DFT results

amorphous Al59Ge41 oxide
functional: DFT-r2SCAN
remark: a learned potential made the glass
εs: 8.623

melt-quenched amorphous La29.3Zr12O40.5N18.2
functional: DFT-r2SCAN
remark: a learned potential made the glass
εs: 27.935